Simulation summary

ordered CoGa₀.₅Al₀.₅ (space group P4/mmm)
functional: vdW-DF-cx
formation energy from the elements: -0.49 eV atom⁻¹